With LAK on r²SCAN geometries, we obtain for an O atom (bonded to 1 In, 1 Ga and 2 Zn; 3.26 Å from the defect) at interstitial H (charge -1; as a hydroxyl; nearest metals Zn at 2.4 Å, Zn at 2.4 Å, In at 2.5 Å, Ga at 2.6 Å and In at 2.6 Å) in amorphous phase of InGaZnO4 (270 K/ps quench) (remark: such values missed their lab check; a learned potential made the glass; metals trap two of the electrons, and in HSE06 such forms are almost never as stable as charge +1) a ¹⁷O QCC (C_Q) of -3.44 MHz.